compound	symmetry	method	computed band gap [eV]	measured
RbKBi(BO3)(CO3)	No. 166	HSE06	4.67	-
SnI2	No. 164	r2SCAN+rVV10	1.97	SnI2 (C2/m): band gap = 2.4 eV
TlLaO3	No. 62	HSE06	1.94	-
AcP	No. 194	HSE06	0.72	-